Calculated properties

Al2 Cu1 W1 [I4/mmm] / DFT-LDA / density of states within about 0.2 eV of the Fermi level 0.899 states/eV per atom / mean Fermi velocity 2.439 10⁵ m/s
C2 Hf3 Sn2 Zr1 [P3m1] / MS-B86bl / density of states within about 0.2 eV of the Fermi level 0.369 states/eV per atom
Al2 La1 Sc1 [Fm-3m] / vdW-DF3-opt1 / density of states within about 0.2 eV of the Fermi level 0.431 states/eV per atom / mean Fermi velocity 4.283 10⁵ m/s
Ag1 Au4 Zr1 [F-43m], on the lattice of ZrAgCu4 / vdW-DF3-opt2 / density of states within about 0.2 eV of the Fermi level 0.380 states/eV per atom
Pt1 S2 Sn1 Te2 [P3m1], +2% biaxial strain in the (0001) plane / DFT-LDA / density of states within about 0.2 eV of the Fermi level 0.328 states/eV per atom
Co4 Ir1 [I4/m] / r²SCAN / density of states within about 0.2 eV of the Fermi level 0.750 states/eV per atom / spin polarisation near the Fermi level -61.46 % / largest spin moment on one atom 2.017 μB
Mo1 Zn4 Zr1 [F-43m] / rMS-RPBEl / density of states within about 0.2 eV of the Fermi level 0.448 states/eV per atom
TiTaW2Mo4 [R-3m] / WC / density of states within about 0.2 eV of the Fermi level 0.597 states/eV per atom